At the DFT (r2SCAN) level, trigonal BeS$_2$Zn in No. 156 shows a volume per atom of 17.0 Å3/atom.